Cl₆HgRe (112̄) surface [#5]
functional: r2SCAN+rVV10
remark: may be polar
surface energy: 0.26 J/m2

BiO₆TcV (101̄) surface [#1]
functional: r2SCAN
remark: may be polar
surface energy: 0.74 J/m2

H₁₂Mn₂Na₃V₂ (201) surface [#81]
functional: r2SCAN+rVV10
remark: perhaps lowered by a distortion
surface energy: 0.60 J/m2

VFe [I4/mcm], (211) surface
functional: PBEsol
remark: perhaps lowered by a distortion
surface energy: 2.62 J/m2